Simulation summary

When a C atom (in C4H10AlO4; bonded to 3 H and Al) of the adsorbed product of the step O-AlMe(OiPr)* + O3 → O-AlMe(OCMe2-OOOH)* (earlier: AlMe2(OiPr) monomer binds at O-H and loses Me as CH4) on α-cristobalite SiO2(101) with 4.9 single silanols per nm² (coverage 0.61 per nm²) is calculated with r2SCAN+rVV10 (remark: the product may have lower forms), the shortest C-H bond distance is 1.09 Å, the maximum C–H bond length is 1.10 Å, the d_C-Al is 1.94 Å and the Δz above the uppermost heavy atom of the adsorbate-free surface is 2.3 Å.

We ran r2SCAN+rVV10 on a C atom (bonded to 3 H and Si; one of 3 alike) of intact adsorbed SiMe3Cl on bare Mo(110) (coverage 0.89 per nm²) (remark: at best metastable, as a reacted form is lower) and found that its shortest C-H bond distance is 1.09 Å, its maximum C–H bond length is 1.10 Å, its d_C-Si is 1.85 Å and its Δz above the uppermost heavy atom of the adsorbate-free surface is 3.5 Å.

We ran r2SCAN+rVV10 on a C atom (in C14H17Ru; bonded to 2 H and C, and to 2 Ru of the surface) of the adsorbed product of the step Ru(EtCp)2 → C14H17Ru* + H* (Ru(EtCp)2 dissociates at a C-H bond of an ethyl's CH3) on 0.25 ML O(hcp)/Ru(0001)-(2×2) (surface concentration Γ = 0.99 nm⁻²) (remark: the product may have lower forms) and found that its shortest C-H bond distance is 1.10 Å, its maximum C–H bond length is 1.11 Å, its bonded C–C distance is 1.54 Å, its closest C–Ru contact distance to the surface is 2.18 Å, its longest C–Ru bond length to the surface is 2.53 Å and its Δz above the uppermost heavy atom of the adsorbate-free surface is 0.9 Å.

When a C atom (in C4H10AlO; bonded to 3 H and C; one of 2 alike) of reacted AlMe2(OiPr) (split into C4H10AlO (on Al and Ru) and CH3 (on Ru)) on bare RuAl (110) substrate (surface concentration Γ = 1.00 nm⁻²) is calculated with r2SCAN+rVV10 (remark: other products may be lower), the shortest C-H bond distance is 1.09 Å, the maximum C–H bond length is 1.12 Å, the bonded C–C distance is 1.52 Å and the Δz above the uppermost heavy atom of the adsorbate-free surface is 3.0 Å.

We ran r2SCAN+rVV10 on a C atom (in C6H16HfN2; bonded to 3 H and N; one of 2 alike) of the adsorbed product of the step O-H* + O-Hf(NEtMe)3* → (O)2Hf(NEtMe)2* + HNEtMe (earlier: Hf(NEtMe)4 binds at O-H and loses NEtMe as HNEtMe) on hydroxylated monoclinic HfO2(001), with 7.6 bridging OH per nm² (coverage 0.95 per nm²) (remark: the product may have lower forms) and found that its shortest C-H bond distance is 1.09 Å, its maximum C–H bond length is 1.10 Å, its d_C-N is 1.46 Å and its Δz above the uppermost heavy atom of the adsorbate-free surface is 1.7 Å.

We ran r2SCAN+rVV10 on a C atom (in C2H6N; bonded to 3 H and N; one of 2 alike) of reacted SiH(NMe2)3 (split into C4H13N2Si (on Si) and C2H6N (on Si)) on adsorbate-free Si(100) with buckled Si-Si dimers in a p(2×2) arrangement (surface concentration Γ = 0.85 nm⁻²) (remark: other products may be lower) and found that its shortest C-H bond distance is 1.09 Å, its maximum C–H bond length is 1.11 Å, its d_C-N is 1.45 Å and its Δz above the uppermost heavy atom of the adsorbate-free surface is 1.5 Å.

When a C atom (in C2H6Ga; bonded to 3 H and Ga; one of 2 alike) of reacted GaMe3 (split into C2H6Ga (on As) and CH3 (on Ga)) on bare GaAs (110) substrate (surface concentration Γ = 0.74 nm⁻²) is calculated with r2SCAN+rVV10 (remark: other products may be lower), the shortest C-H bond distance is 1.09 Å, the maximum C–H bond length is 1.10 Å, the d_C-Ga is 1.96 Å and the Δz above the uppermost heavy atom of the adsorbate-free surface is 1.9 Å.

When a C atom (bonded to 2 H, N and C; one of 4 alike) of gaseous bis(diethylamino)silane (SiH2(NEt2)2) (isolated molecule) is calculated with r2SCAN+rVV10, the shortest C-H bond distance is 1.09 Å, the maximum C–H bond length is 1.10 Å, the d_C-N is 1.45 Å and the bonded C–C distance is 1.53 Å.

When a C atom (bonded to 3 H and C; C-C 1.52 Å) of intact adsorbed SiH3(NiPr2) on clean amorphous InGaZnO<sub>4</sub> (surface concentration Γ = 0.86 nm⁻²) is calculated with r2SCAN+rVV10 (remark: one small patch, and a learned potential made the glass; partly dissociated, with a bond stretched by over 18%; at best metastable, as a reacted form is lower; a bond of the surface opens), the shortest C-H bond distance is 1.09 Å, the maximum C–H bond length is 1.10 Å and the Δz above the uppermost heavy atom of the adsorbate-free surface is 1.4 Å.

We ran r2SCAN+rVV10 on a C atom (bonded to 2 H, O and C; one of 3 alike) of gaseous triethoxyarsine (As(OEt)3) (isolated molecular species) and found that its shortest C-H bond distance is 1.09 Å, its maximum C–H bond length is 1.10 Å, its d_C-O is 1.43 Å and its bonded C–C distance is 1.51 Å.

When a C atom (bonded to 3 H and C; C-C 1.51 Å) of intact adsorbed acetone on pristine tungsten (110) substrate (surface concentration Γ = 0.88 nm⁻²) is calculated with r2SCAN+rVV10, the shortest C-H bond distance is 1.09 Å, the maximum C–H bond length is 1.10 Å and the Δz above the uppermost heavy atom of the adsorbate-free surface is 3.2 Å.

When a C atom (bonded to 3 H and N; one of 4 alike) of intact adsorbed Zr(NEtMe)4 on bare MgO (100) substrate (surface concentration Γ = 0.71 nm⁻²) is calculated with r2SCAN+rVV10, the shortest C-H bond distance is 1.09 Å, the maximum C–H bond length is 1.10 Å, the d_C-N is 1.46 Å and the Δz above the uppermost heavy atom of the adsorbate-free surface is 3.0 Å.

We ran r2SCAN+rVV10 on a C atom (in C6H15O3Si; bonded to 2 H, O and C; C-O 1.45 Å, C-C 1.51 Å) of reacted Si(OEt)4 (split into C6H15O3Si (on Ir and O) and C2H5O (on Ir)) on Ir(111), with a quarter layer of O in fcc hollows (2×2) (coverage 0.98 per nm²) (remark: other products may be lower) and found that its shortest C-H bond distance is 1.09 Å, its maximum C–H bond length is 1.10 Å and its Δz above the uppermost heavy atom of the adsorbate-free surface is 1.8 Å.

When a C atom (in C5H13AlO; bonded to 3 H and Al; one of 2 alike) of reacted AlMe2(OiPr) (inserted into a surface Ge-Si bond) on (100)-oriented Si<sub>0.5</sub>Ge<sub>0.5</sub> in the 2×1 dimer reconstruction with one chemisorbed H at every dimer atom (surface concentration Γ = 0.82 nm⁻²) is calculated with r2SCAN+rVV10 (remark: one random arrangement of the alloy; other products may be lower), the shortest C-H bond distance is 1.09 Å, the maximum C–H bond length is 1.10 Å, the d_C-Al is 1.97 Å and the Δz above the uppermost heavy atom of the adsorbate-free surface is 3.2 Å.

When a C atom (in CH3; bonded to 3 H, and to Al of the surface) of reacted AlMe2(OiPr) (split into C4H10AlO (on Al and O) and CH3 (on Al)) on bare α-Al2O3(0001) (coverage 0.73 per nm²) is calculated with r2SCAN+rVV10 (remark: other products may be lower), the shortest C-H bond distance is 1.09 Å, the maximum C–H bond length is 1.11 Å, the interatomic distance of the C-Al bond (adsorbate to substrate) is 2.00 Å and the Δz above the uppermost heavy atom of the adsorbate-free surface is 2.4 Å.

When a C atom (in CH3; bonded to 3 H, and to Si and Ti of the surface) of reacted GaMe3 (split into C2H6Ga (on Si and Ti) and CH3 (on Si and Ti)) on clean (001)-oriented C54 TiSi<sub>2</sub> surface (surface concentration Γ = 0.64 nm⁻²) is calculated with r2SCAN+rVV10 (remark: the thin slab distorts; the surface is metastable, as it has a lower form; other products may be lower), the shortest C-H bond distance is 1.09 Å, the maximum C–H bond length is 1.12 Å, the interatomic distance of the C-Si bond (adsorbate to substrate) is 1.95 Å, the interatomic distance of the C-Ti bond (adsorbate to substrate) is 2.70 Å and the Δz above the uppermost heavy atom of the adsorbate-free surface is 2.0 Å.